[hybrid DFT (HSE06)] C18H10N2O (P-1): calculated band gap = 2.55 eV
[DFT (r2SCAN)] NaPaGeO5 (C2/c): m*_DOS (electrons) = 29 m0, effective DOS N_c (T = 300 K) = 3.8e+21 cm⁻³, energy distance from the lowest conduction band to the next = 0.00 eV, hole eff. mass = 2.3 m0, density-of-states mass m_d* for holes = 3.5 m0, 300 K effective density of valence-band states N_V = 1.6e+20 cm⁻³